formula & space group & theory & result \\
\hline
monoclinic Cs$_2$Ag$_2$ThSe$_4$ & C2/m & r2SCAN+rVV10 & nearest-neighbour bond length d(Ag–Se) 2.68 Å; nearest-neighbour bond length d(Th–Se) 2.92 Å; nearest-neighbour bond length d(Cs–Se) 3.58 Å \\
orthorhombic La$_4$RhSe$_3$ & Cmmm & r2SCAN+rVV10 & nearest-neighbour bond length d(La–Rh) 2.86 Å; nearest-neighbour bond length d(La–Se) 3.01 Å \\